Simulation summary

Task: estimate the r2SCAN with spin–orbit coupling result for Ca3O6RhY in R-3c.
Answer: SOC-corrected r2SCAN band gap 2.61 eV

Task: estimate the DFT-r2SCAN result for PdSn4 in Ccce.
Answer: reflectivity at 450 nm 72 %, reflectivity at 550 nm 72 %, reflectivity at 633 nm 71 % and reflectivity at 650 nm 70 %

Q: What does r2SCAN+rVV10 shifted to the HSE06 gap give for FI2Y in Immm?
A: The index of refraction along a at a wavelength of 589 nm is 2.16, the n (E ∥ b, λ = 589 nm) is 1.80 and the c-axis refractive index at 589 nm is 2.09.

Q: What does DFT-HSE06 give for Ce2K3S6Th in C2/m?
A: The theoretical Eg is 0.00 eV.